Simulation summary

We ran HSEsol on Ni6TiSi4 (P-6m2) and found that its cell volume per atom is 11.4 Å³/atom.